a near-interface Ge dangling bond backed by three O, GeO₂ on Ge(111) (within non-crystalline GeO₂, 5.9 Å from interface no. 2) was studied in HISS (remark: one site in one model; its depth differs with its charge; the same calculation in HSE06 missed its lab check), where its transition level above valence band of Ge (+1/0) equals 0.47 eV.